Calculated properties

| compound | method | remark | result |
|---|---|---|---|
| Mo-site Fe next to a S-site O in an unsupported 2H-MoS<sub>2</sub> monolayer | rev-vdW-DF2 | a lower bound, as the guest's own compounds aren't counted; not checked against measurements | ΔE<sub>f</sub>(q = 0) at the Mo-rich limit, with μ_Fe set by Fe(bcc) and μ_O by O<sub>2</sub>(g) 0.53 eV; ΔE<sub>f</sub>(q = 0) at the S-rich limit, with μ_Fe set by Fe(bcc) and μ_O by O<sub>2</sub>(g) -0.81 eV |
| interstitial Nb inside the layer in free-standing monolayer 2H-WS2 | HSE | the same atoms are lower as another defect; not checked against measurements | ΔH<sub>f</sub>(q = 0) vs bcc Nb 5.18 eV |
| Nb-for-In substitution in a freestanding monolayer of InSe | rev-vdW-DF2 | a lower bound, as the guest's own compounds aren't counted; not checked against measurements | formation energy of the neutral defect under In-rich conditions, with μ_Nb referenced to bcc Nb 1.82 eV; formation energy of the neutral defect under Se-rich conditions, with μ_Nb referenced to bcc Nb 0.93 eV |
| Nb on Pd's site in free-standing monolayer PdSe2 (pentagonal) | HSE | a hybrid suits the metal reservoir poorly; a lower bound, as the guest's own compounds aren't counted; not checked against measurements | formation energy of the neutral defect under Se-rich conditions, with μ_Nb referenced to bcc Nb -0.44 eV; formation energy of the neutral defect under Pd-rich conditions, with μ_Nb referenced to bcc Nb 0.86 eV |
| Mn adatom on a freestanding 2H-WSe<sub>2</sub> monolayer | r²SCAN+rVV10 | not checked against measurements | neutral defect formation energy (α-manganese reference) 2.79 eV |
| La substitutional at the Mo site of freestanding single-layer 2H-MoSe<sub>2</sub> | r²SCAN+rVV10 | a lower bound, as the guest's own compounds aren't counted; not checked against measurements | formation energy when neutral (Mo-rich, with La from double-hcp La) 1.19 eV; formation energy when neutral (Se-rich, with La from double-hcp La) -0.86 eV |
| an adatom of Hf on free-standing monolayer 1T-HfS2 | HSE | depends on the cell's size; not checked against measurements | E<sub>f</sub> (q = 0) vs. hcp Hf 1.71 eV; formation energy of the neutral defect under Hf-rich conditions 1.71 eV; formation energy of the neutral defect under S-rich conditions 7.02 eV |
| Cl_ad on free-standing ML BiOCl | rev-vdW-DF2 | not checked against measurements | E<sub>form</sub> (neutral, from Cl<sub>2</sub> gas) 0.84 eV |
| Al_ads on free-standing monolayer puckered GeS | HSE | the same atoms are lower as another defect; not checked against measurements | ΔH<sub>f</sub>(q = 0) vs fcc Al 1.78 eV |
| substitutional Nb on the Pt site in freestanding 1T-PtS<sub>2</sub> monolayer | HSE | a hybrid suits the metal reservoir poorly; a lower bound, as the guest's own compounds aren't counted; not checked against measurements | formation energy of the neutral defect under Pt-rich conditions, with μ_Nb referenced to bcc Nb -1.06 eV; formation energy of the neutral defect under S-rich conditions, with μ_Nb referenced to bcc Nb -2.50 eV |